First-principles data

LDA run on 1T-TaS2 (P-3m1), Sc substituting for Ta, 25% Sc finished: electronic density of states near the Fermi level (within about 0.4 eV) = 0.332 states/eV per atom
LDA run on monoclinic TiSnSSe₃ (Pm), Sc_Ti defect, 25% Sc-doped (remark: doubtful) finished: electronic density of states near the Fermi level (within about 0.4 eV) = 0.337 states/eV per atom
PBEsol run on hexagonal MgAuGa (P-62m) finished: electronic density of states near the Fermi level (within about 0.4 eV) = 0.292 states/eV per atom
LDA run on orthorhombic PtPdSi₂ (Pmn2₁), Zn_Si defect (site 1 of 2), 1 of 16 replaced finished: electronic density of states near the Fermi level (within about 0.4 eV) = 0.235 states/eV per atom
PBE run on orthorhombic CaZn₃Cu₂ (Cmmm) finished: electronic density of states near the Fermi level (within about 0.4 eV) = 0.399 states/eV per atom
r2SCAN run on rhombohedral ordered Sn₀.₂₅Si₀.₂₅Ge₀.₅ (R3m) finished: electronic density of states near the Fermi level (within about 0.4 eV) = 0.042 states/eV per atom
PBE run on trigonal VMo₃N₄ (P-3m1) finished: electronic density of states near the Fermi level (within about 0.4 eV) = 0.419 states/eV per atom
PBEsol+D3(BJ) run on cubic Li₂AgSn (Fm-3m), neutral Ag_Sn defect, cell size N_atoms = 32 finished: electronic density of states near the Fermi level (within about 0.4 eV) = 0.300 states/eV per atom
r²SCAN+SOC run on monoclinic Ti₄HfRuC₂N₄ (C2) (remark: doubtful) finished: electronic density of states near the Fermi level (within about 0.4 eV) = 0.510 states/eV per atom
PBEsol run on orthorhombic Ti₂WMoSi₄ (Pmm2) finished: electronic density of states near the Fermi level (within about 0.4 eV) = 0.458 states/eV per atom
LDA run on cubic CaHfIrZn (F-43m), neutral Ir_Zn defect, cell size N_atoms = 32 finished: electronic density of states near the Fermi level (within about 0.4 eV) = 0.548 states/eV per atom
LDA run on D022 zirconium trialuminide (I4/mmm), neutral Al_Zr defect, cell size N_atoms = 36 finished: electronic density of states near the Fermi level (within about 0.4 eV) = 0.344 states/eV per atom
PW91 run on monoclinic SnSi₃C₂Ge₂ (Pm) finished: electronic density of states near the Fermi level (within about 0.4 eV) = 0.201 states/eV per atom
PBE+D3(BJ) run on cubic Sn₁₄GeC (F-43m) finished: electronic density of states near the Fermi level (within about 0.4 eV) = 0.237 states/eV per atom, modulus of rigidity (Hill average) = 19.21 GPa, Young's modulus (Voigt–Reuss–Hill average) = 49.88 GPa, highest phonon frequency at q = 0 for the cell used in the calculation = 356.8 1/cm, formation energy referenced to the P-43m phases of Sn₇Ge and Sn₇C = 10.18 meV atom⁻¹
WC run on TaC (P3m1) finished: electronic density of states near the Fermi level (within about 0.4 eV) = 0.434 states/eV per atom
rev-vdW-DF2 run on C15 HfZn2 (Fd-3m), Ta substituting for Hf, 12.5% Ta finished: electronic density of states near the Fermi level (within about 0.4 eV) = 0.893 states/eV per atom
r²SCAN+rVV10 run on rhombohedral Si₃C₂ (R-3m), neutral Fᵢ defect, cell size N_atoms = 40 finished: electronic density of states near the Fermi level (within about 0.4 eV) = 0.087 states/eV per atom
revPBE run on molybdenum(IV) telluride, two-dimensional crystal finished: electronic density of states near the Fermi level (within about 0.4 eV) = 0.289 states/eV per atom
AM05 run on monoclinic WMoP₃As (Cm) finished: electronic density of states near the Fermi level (within about 0.4 eV) = 0.359 states/eV per atom
PBEsol run on monoclinic ScBAs₂ (Cm) finished: electronic density of states near the Fermi level (within about 0.4 eV) = 0.260 states/eV per atom
r2SCAN run on trigonal NiRu₂Al₃ (P-3m1) finished: electronic density of states near the Fermi level (within about 0.4 eV) = 0.240 states/eV per atom
PBEsol run on AgSnSe2 (R-3m), Ga substituting for Sn, 1 in 7 finished: electronic density of states near the Fermi level (within about 0.4 eV) = 0.282 states/eV per atom
revPBE run on tetragonal NbTiCN (I-4m2) finished: electronic density of states near the Fermi level (within about 0.4 eV) = 0.348 states/eV per atom
r2SCAN run on tetragonal nonacobalt octasulfide (I4/mmm), neutral Co_S defect (4-fold site), cell size N_atoms = 34 finished: electronic density of states near the Fermi level (within about 0.4 eV) = 0.438 states/eV per atom, spin polarization ratio near the Fermi energy = 8.94 %, total spin magnetic moment of the cell = 5.476 μB, maximum site-projected spin moment = 2.212 μB